RaCoIO6 (space group P312, no. 149) by DFT (r2SCAN) -> average Bader charge of Ra 1.75 e, average Bader charge of Co 1.51 e, average Bader charge of I 3.53 e, average Bader charge of O -1.13 e
Mg3Zr2 (space group R-3m, no. 166) by DFT (r2SCAN) -> average Bader charge of Mg 0.30 e, average Bader charge of Zr -0.44 e
Ca3LaIn2 (space group Pmc2_1, no. 26) by DFT (r2SCAN) -> average Bader charge of Ca 1.26 e, average Bader charge of La 1.03 e, average Bader charge of In -2.41 e
BaRh4O8 (space group R-3m, no. 166) by DFT (r2SCAN) -> average Bader charge of Ba 1.69 e, average Bader charge of Rh 1.47 e, average Bader charge of O -0.95 e
Sr6Ni2RuO12 (space group C2/m, no. 12) by r2SCAN+U -> average Bader charge of Sr 1.60 e, average Bader charge of Ni 1.47 e, average Bader charge of Ru 2.13 e, average Bader charge of O -1.22 e
Pt3Ge2Si2 (space group C2/m, no. 12) by DFT (r2SCAN) -> average Bader charge of Pt -1.13 e, average Bader charge of Ge 0.50 e, average Bader charge of Si 1.18 e
Ba2Au4Sn3Ge (space group P-4m2, no. 115) by DFT (r2SCAN) -> average Bader charge of Ba 1.32 e, average Bader charge of Au -0.93 e, average Bader charge of Sn 0.34 e, average Bader charge of Ge 0.05 e
Mn4Co5Ga (space group P4/mmm) by DFT (r2SCAN) -> average Bader charge of Mn 0.49 e, average Bader charge of Co -0.44 e, average Bader charge of Ga 0.20 e
Nb5H4 (space group I4/m, no. 87) by DFT (r2SCAN) -> average Bader charge of Nb 0.57 e, average Bader charge of H -0.72 e
MoPt6Cu (space group P4/mmm) by DFT (r2SCAN) -> average Bader charge of Mo 1.31 e, average Bader charge of Pt -0.29 e, average Bader charge of Cu 0.43 e
HfTaNb2 (space group P4/mmm) by DFT (r2SCAN) -> average Bader charge of Hf 0.65 e, average Bader charge of Ta -0.17 e, average Bader charge of Nb -0.24 e
Ti4C2ON (space group P2/m, no. 10) by DFT (r2SCAN) -> average Bader charge of Ti 1.79 e, average Bader charge of C -1.97 e, average Bader charge of O -1.44 e, average Bader charge of N -1.80 e